Task: estimate the r2SCAN+rVV10 with HSE06 band edges result for a vacancy on the arsenic sublattice (V_As) in As1 Ca3 Cl3 (space group Pm-3m, cubic) (remark: further charges may be stable).
Answer: unpaired electrons (charge +2) 1 and unpaired electrons (charge +1) 0.00

Task: estimate the r2SCAN with HSE06 band edges result for a vacancy on the sodium sublattice (V_Na) in sodium cadmium chloride (Na6CdCl8) (space group Fm-3m, cubic) (Δμ at the growth limit of lowest defect ΔH_f) (remark: further charges may be stable).
Answer: formation energy with Fermi level in mid gap 0.50 eV

Task: estimate the r2SCAN with HSE06 band edges result for S on As's site in ZnAlAsS (space group R3m).
Answer: transition level above valence band (+1/0) 2.24 eV and transition level below conduction band (+1/0) 0.03 eV

Task: estimate the r2SCAN+rVV10 with HSE06 band edges result for a vacancy on the silver sublattice (V_Ag) in Ag2 In2 S1 Se3 (space group C2, monoclinic).
Answer: transition level above valence band (0/-1) 0.04 eV and transition level below conduction band (0/-1) 1.12 eV